Ti₂NbPd₈ (space group P1̄) / HSE06 / DOS near E_F (about ±0.4 eV) 0.399 states/eV per atom
V₄Al₅ (space group I4/mmm), W incorporated on the vanadium sublattice, site fraction 1/12 / HSE06 / DOS near E_F (about ±0.4 eV) 0.464 states/eV per atom
CuMn2S4 (space group I41/amd) / r2SCAN / DOS near E_F (about ±0.4 eV) 0.375 states/eV per atom / spin polarisation of the electronic states near the Fermi level 91.96 % / largest on-site spin moment 3.649 μB
ordered Hf₀.₅Ti₁.₅CN (space group Pmmm) / WC / DOS near E_F (about ±0.4 eV) 0.306 states/eV per atom
HfZr₂PtTe₈ (space group P3m1), Se incorporated on the Te sublattice (site 3 of 8), site fraction 1/32 / vdW-DF-C09 / DOS near E_F (about ±0.4 eV) 0.279 states/eV per atom
Al (space group I4/mmm), Ru substituting for Al, 3.12% Ru / HISS / DOS near E_F (about ±0.4 eV) 0.311 states/eV per atom
ZrRu2Sn (space group Fm-3m), neutral Sn vacancy, 32-atom cell / HSE06 / DOS near E_F (about ±0.4 eV) 0.370 states/eV per atom
Ti₄Co₇Ge₆ (space group Im3̄m), In incorporated on the Ge sublattice, site fraction 1/12 / HSE06 / DOS near E_F (about ±0.4 eV) 0.557 states/eV per atom
Ca₂Pt₄NiGe₃ (space group P4̄m2) / PBEsol / DOS near E_F (about ±0.4 eV) 0.603 states/eV per atom
ordered Cs₀.₅K₀.₅PtO₂ (space group Pm) / PBEsol (remark: doubtful: it relaxed to a cell whose proportions differ from the given one's by over 8%) / DOS near E_F (about ±0.4 eV) 0.545 states/eV per atom
BaNi2Cu3 (space group Cmcm), neutral O interstitial, 24-atom cell / HISS / DOS near E_F (about ±0.4 eV) 0.316 states/eV per atom
Ag₇PdAl (space group Imm2) / LAK / DOS near E_F (about ±0.4 eV) 0.266 states/eV per atom